First-principles data

LuPb3 (Pm-3m) was studied in DFT-r2SCAN, where its ε1 at 633 nm equals -18 and its ε2 at 633 nm equals 22.